First-principles data

C54 TiSi2 (011) (Fddd, No. 70) by r²SCAN → work function φ 4.95 eV; vs experimental value: TiSi2 (Fddd): work function = 3.95 eV
MgC (Fm-3m) by r²SCAN → cell volume per atom 12.4 A^3/atom
CdSiAsP (I2_12_12_1, No. 24) by r²SCAN+rVV10 → splitting between the lowest and next conduction bands at the conduction band minimum 0.42 eV, minimum splitting between the top two valence bands near the VBM 0.17 eV, smallest principal effective mass of holes 0.27 mₑ, hole effective mass in the heaviest direction 0.53 mₑ, energy separation between the VBM and the opposite-spin valence band edge 0.00 eV, splitting between the top two valence bands at the VBM 0.22 eV
LiBa2ScO4 (P4/mmm) by r²SCAN+U → density 4.77 g/cc
TiVO3 (0001) (R3c, No. 161) by r²SCAN (remark: may be polar) → E_surf 1.71 J/m²
Pt7ZnGe2 (I4/mmm, No. 139) by r²SCAN → theoretical band gap 0.00 eV
PdIn31Te16Se32 (P1), (1-10) surface by r²SCAN+rVV10 → E_surf 0.45 J/m²
Mg7Pd2Ga2 (C2/m, No. 12) by r²SCAN → cell volume per atom 18.6 A^3/atom
CaGa2S4 (Cccm, No. 66), neutral S vacancy (V_S), S-rich by r²SCAN → E_f 2.89 eV
Hg2InBi5 (11-1) (Cm, No. 8) by RPBE → E_surf 0.04 J/m²
HfV2O6 (C2/m), (001) surface, on: cation, u: V 2.5 by r²SCAN+U with 2.5 eV on V (remark: with the H2O split) → H2O adsorption energy (ΔE_ads) at a cationic metal or metalloid center -0.81 eV, cation-site adsorption energy of H2O relative to that of NH3 0.11 eV
Mg3Fe4V6O24 (P-1, No. 2), elements: metals by r²SCAN → energy cost of the most favourable interchange of two atoms of different species -0.01 eV
YSn2 (131) (Cmcm, No. 63) by r²SCAN → E_surf 0.88 J/m²
PdP4F12 (I-43m, No. 217) by DD-r²SCANH with spin-orbit coupling → DD-r2SCANH minimum direct gap minus fundamental gap 0.00 eV
Li3Ag3Sn2 (R3m, No. 160) by r²SCAN → density 6.79 g/cc, energy relative to competing phases 28 meV per atom, E_coh 2.74 eV per atom, N(E_F) 0.25 per eV per atom
K2As (R-3m, No. 166) by r²SCAN+rVV10 → cell volume per atom 32.9 A^3/atom